## amorphous SiO2 slab with an areal density of 4.1 OH per nm², etch step (*O)3Si(OH) + HF(g) → (*O)2SiF(OH) + *OH (HF breaking the Si-O back bond, with a neighbouring group of the surface as the proton's relay), at a site where one Si atom starts bonded to O at 1.60, O at 1.63, O at 1.64, O at 1.64 Å, 1.45 nm² cell
rev-vdW-DF2//r2SCAN+rVV10 results
remark: r2SCAN+rVV10 missed its lab check on barriers; a higher saddle may lie on the way; a lower path may exist; one patch of a glass that a learned potential made; one site of one small amorphous model; the saddle covers only a later part of the step; the saddle covers only part of the step; the surface is metastable, as it has a lower form
energy barrier for the back reaction: 1.52 eV

## silicon-rich hydrogenated amorphous silicon nitride (SiN:H) with 13% H (modelled as Si52N56H16), one HF molecule, at one cell's lowest site, centred 2.29 Å from the nearest atom of the undisturbed glass, closest contact H to N 1.62 Å
r2SCAN on r2SCAN+rVV10 geometries results
remark: not checked against measurements; the glass is a bond-switching model; for the intact gas, which may also react with the glass
solution energy E_sol (gas-phase reference, negative = bound): -0.62 eV

## dissociation AlH2(Me-amd)* → AlH2* + Me-amd* on the Cu(111) surface, Me-amd: N,N'-dimethylacetamidinate
harmonic transition-state theory on optB88-vdW//rev-vdW-DF2 results
remark: the same calculation in rev-vdW-DF2 missed its lab check on barriers; DFT didn't follow the whole path
log10(k_f/s⁻¹) at 200 °C: 6.6
log10(k_f/s⁻¹) at 300 °C: 7.8
log10(k_f/s⁻¹) at 400 °C: 8.6
log10 of the probability of reaction per surface impingement from the gas at 300 °C: -1.7

## cubic diamond (C), C_{i}–Si_{C} center, in its lowest form at each charge
HSE results
(0/-2) charge transition level above the VBM at -1.5% hydrostatic volume change: 3.841 eV
(0/-2) charge transition level above the VBM at +1.5% hydrostatic volume change: 3.839 eV
ε(0/-2) − E_VBM at -2% (001) biaxial strain, lowest-energy orientation: 3.577 eV
ε(0/-2) − E_VBM at +2% (001) biaxial strain, lowest-energy orientation: 3.554 eV
defect level E(0/-2) − E_v in the most stable orientation, uniaxially stressed along [110] to -1% strain: 3.747 eV
defect level E(0/-2) − E_v in the most stable orientation, uniaxially stressed along [110] to +1% strain: 3.748 eV

## reaction Ru(cymene)(chd)(g) → Ru(s) + cymene(g) + C6H6(g) + H2(g), chd: 1,3-cyclohexadiene, cymene: p-cymene
CCSD(T) with measured sublimation enthalpies results
heat of reaction at 298 K (ΔH): -0.64 eV

## a-GeSe2, one N2 molecule, at one cell's bottleneck, centred 2.4 Å from the nearest atom of the undisturbed glass, closest contact N to Se 2.90 Å
transition-state theory on r2SCAN+rVV10 results
remark: not checked against measurements; a learned potential made the glass; the top is approximate, as no saddle converged; uncertain by an order of magnitude or more; a real film may be far more permeable
common logarithm of that cell's permeation coefficient in mol/(m s Pa) for a dilute gas at 25 °C: -30.6
common logarithm of that cell's permeation coefficient in mol/(m s Pa) for a dilute gas at 200 °C: -24.8
common logarithm of that cell's permeation coefficient in mol/(m s Pa) for a dilute gas at 400 °C: -21.8

## amorphous In-Ga oxide (In:Ga = 2:1), O atom (bonded to 2 In and 2 Ga; 2.22 Å from the defect) at an O vacancy holding two H (charge +2; as one H on metal and a hydroxyl; the missing O was bonded to 1 In and 2 Ga; nearest metals Ga at 1.8 Å, Ga at 2.0 Å, In at 2.6 Å, In at 3.3 Å and In at 3.3 Å)
r²SCAN results
remark: such values missed their lab check; a learned potential made the glass; includes a lasting rearrangement of the glass
¹⁷O quadrupolar coupling constant C_Q: 1.53 MHz
η_Q: 0.88

## alpha-Al2O3 (R-3c, rhombohedral), Zn_{Al}–C_{O} center, charge 0, spin 1/2, about C1 symmetry, nucleus: Al with 6 O at 1.83 to 1.98 Å, 2.89 Å from the atom with the most spin
HSE results
remark: this charge is never the stable one; the isotropic part lacks core polarization
²⁷Al isotropic hyperfine coupling constant: 19.7 MHz
²⁷Al anisotropic hyperfine constant b (A∥ = a + 2b): 1.68 MHz

## dissociation of SiCl3N(CH3)2* into SiCl2N(CH3)2* and Cl* on the Si-terminated HfSi(210) surface (lattice parameters b < c < a)
RPBE//rev-vdW-DF2 results
remark: not checked against measurements
energy of reaction with all species adsorbed separately: -1.77 eV

## Ge(110) bearing one H per top Ge atom, following adsorption of 8.8 H per nm², 1.36 nm² cell
r2SCAN+rVV10 results
remark: a rebuilt layer, which a real surface needn't reach; from a provisional projection
arithmetic mean of the H-Ge ICOHP over added H atoms bonded to 1 Ge: -6.04 eV
mean hydrogen–germanium bond order (ICOBI) for added hydrogen bound to 1 Ge: 0.94

## fragmentation of adsorbed SiH3N(CH3)2 into adsorbed SiH2N(CH3)2 and one hydrogen adatom on the Si-terminated (111) face of C54 TiSi2 precovered with fluorine at an areal density of 13.2 atoms/nm², 1.36 nm² cell
rev-vdW-DF2 results
remark: the layer has a lower arrangement that the search missed; the barrier may be too high, as the path starts above the reactants' lowest state; the surface itself rearranges; counts from the reactant's rearranged layer; the top may be too high, as its layer is in a higher form than the reactant's; the search may have missed a lower arrangement of the layer; may include a further rebuilding of the surface; the layer is metastable
breaking Si-H bond distance at the TS: 1.92 Å
magnitude of the TS imaginary frequency with the slab atoms held fixed: 454 1/cm
q_Bader(ads) at the TS: -0.02 e
zero-point energy correction to the forward activation energy: -0.11 eV

## single O2 molecule in an interstitial position in low-density (4.75 g/cm³) amorphous InGaZnO4, mean over sites beside voids
HISS results
remark: a learned potential made the glass; not checked against measurements, and a related check on crystals missed
correlation energy U: 0.63 eV

## Ta (Im-3m), randomly placed Zn atoms on Ta sites, 12.0 per 100 lattice sites
GGA-PBEsol results
electronic density of states at the Fermi energy, N(E_F): 1.0 states/(eV atom)

## cerium-doped GeO₂ in the rutile (P42/mnm) structure (Ce on 4.17% of Ge sites, 1.5×10²¹ Ce atoms per cm³), neutral-dopant supercell, cell held at the pristine r2SCAN lattice, point symmetry mmm at the site, spin-orbit coupling omitted
HSE06 on r2SCAN geometries results
remark: not checked against measurements; another form is close in energy, and other methods may prefer it
cell volume times rms matrix element of the dopant potential between conduction states separated by 0.73 Å⁻¹ and lying 1.54 eV from the band edge: 2 eV Å³

## ZnTe (zinc telluride) (F-43m, cubic), interstitial Na at the Zn core of the 30° Shockley partial, Burgers vector 1/6⟨112⟩, line along ⟨110⟩, glide plane (111), core structure: glide set, unreconstructed, one defect per 17.3 Å of line
r²SCAN results
remark: not checked against measurements; includes the potential of a charged line, which depends on the cell
(+1/-1) transition level above the bulk valence band maximum for the defect at the dislocation core: 0.67 eV

## H abstraction from adsorbed AlH3(N(CH3)3) to give adsorbed AlH2(N(CH3)3) and adsorbed H on Ir(111) with 6.8 Cl nm⁻² preadsorbed, 1.03 nm² cell
rev-vdW-DF2 results
remark: this method missed its lab check on clean surfaces' barriers; an adsorbed state may be short-lived; it may split as it lands; the saddle has no imaginary mode on a rigid slab
reaction barrier measured from the adsorbed reactant: 0.20 eV